Formula	Symmetry	Case	Method	H⁺ formation energy at the hydrogen donor level [eV]
α-cristobalite SiO2	P41212	interstitial H	derived from HSE06, and from the study of a defect (r2SCAN, against HSE06's band edges)	3.13